Computed values

compound & system & theory & remark & result \\
\hline
subsurface interstitial F under the Ru(10-10) surface & 1.4 F atoms/nm², most stable site 2.15 to 4.3 Å deep & BEEF-vdW on rescaled rev-vdW-DF2 geometries & the same calculation in rev-vdW-DF2 missed its lab check on pure metals & F absorption energy relative to gas-phase HF − ½ H$_2$ (negative = exothermic) 5.79 eV; energy relative to the adsorbed state F* 6.42 eV \\
subsurface interstitial P under the Si/Ti-terminated Ti5Si3(0001) surface & 2.1 P atoms/nm², most stable site up to 2.15 Å deep & r2SCAN+rVV10 on rescaled rev-vdW-DF2 geometries & the same calculation in rev-vdW-DF2 missed its lab check on pure metals; the slab may have a lower magnetic state & ΔE$_{abs}$ for PH$_3$(g) → P(abs) + 3/2 H$_2$(g) (negative if exothermic) -2.54 eV; energy relative to the adsorbed state P* -0.50 eV \\
subsurface interstitial H under the W(110) surface & 1.8 H atoms/nm², most stable site 2.15 to 4.3 Å deep & BEEF-vdW on rescaled rev-vdW-DF2 geometries & - & absorption energy of H relative to ½ H$_2$(g) (negative = exothermic) 1.12 eV \\
subsurface Cl_i in Mo$_3$Si(110) (Si termination) & 1.5 Cl atoms/nm², most stable site 2.15 to 4.3 Å deep & r2SCAN+rVV10 on rescaled rev-vdW-DF2 geometries & the same calculation in rev-vdW-DF2 missed its lab check on pure metals & Cl absorption energy relative to gas-phase HCl − ½ H$_2$ (negative = exothermic) 7.71 eV; energy relative to the adsorbed state Cl* 8.73 eV \\
interstitial Cl in the Ta(110) subsurface & 1.6 Cl atoms/nm², most stable site up to 2.15 Å deep & BEEF-vdW on rescaled rev-vdW-DF2 geometries & the same calculation in rev-vdW-DF2 missed its lab check on pure metals; a host atom moved far off its site & Cl absorption energy relative to gas-phase HCl − ½ H$_2$ (negative = exothermic) 2.82 eV; energy relative to the adsorbed state Cl* 5.16 eV \\
subsurface interstitial N under the stepped Rh(211) surface & 1.4 N atoms/nm², most stable site 2.15 to 4.3 Å deep & RPBE on rescaled rev-vdW-DF2 geometries & the same calculation in rev-vdW-DF2 missed its lab check on pure metals & ΔE$_{abs}$ for NH$_3$(g) → N(abs) + 3/2 H$_2$(g) (negative if exothermic) 2.85 eV; energy relative to the adsorbed state N* 2.42 eV \\
interstitially dissolved subsurface P in TiN(100) & 1.4 P atoms/nm², most stable site 2.15 to 4.3 Å deep & BEEF-vdW on rescaled rev-vdW-DF2 geometries & the same calculation in rev-vdW-DF2 missed its lab check on pure metals; metastable, as a structure with a displaced host atom lies over 1 eV lower & ΔE$_{abs}$ for PH$_3$(g) → P(abs) + 3/2 H$_2$(g) (negative if exothermic) 8.36 eV; energy relative to the adsorbed state P* 8.40 eV \\